First-principles data

Zr4B2TeSe (space group P-6m2, no. 187); DFT-PBEsol; volume 18 Å³ per atom
CuPt-ordered InAlP2, at 1 GPa; SevenNet-0 (machine-learned potential); volume 23 Å³ per atom
Pd7Au (space group C2/m); DFT (r2SCAN); volume 15 Å³ per atom
MgAgVO4 (space group I-4); PET-OMat-S (machine-learned potential); volume 16 Å³ per atom
SiSn (space group Imm2); GFN1-xTB (tight binding); volume 29 Å³ per atom
GaNH2 (space group R3m); PBEsol+D3; volume 10 Å³ per atom
LiTiRuAs (space group F-43m, no. 216); DFT (LDA); volume 13 Å³ per atom
Mo2RhCo (space group Pmmm, no. 47); DFT (r2SCAN); volume 14 Å³ per atom
LuNi (space group Pm-3m); r2SCAN+rVV10; volume 17 Å³ per atom
Ti4Ta4CrMo (space group P-1, no. 2); DFT-PBEsol; volume 16 Å³ per atom
BeSn2ZnTe4 (space group C2/m); PET-MAD-S 1.6 (machine-learned potential); volume 26 Å³ per atom
Hf4SbC2As (space group P-6m2, no. 187); MACE-MPA-0 (machine-learned potential); volume 17 Å³ per atom
AcBr2I (space group Cmcm); DFT-PBEsol; volume 33 Å³ per atom
ZrRu4Zn2Ge (space group P4/mmm); DFT (r2SCAN); volume 14 Å³ per atom
Mo4Si2CN (space group P-3m1); HISS; volume 12 Å³ per atom
InAg (space group P6_3/mmc, no. 194); MACE-MPA-0 (machine-learned potential); volume 24 Å³ per atom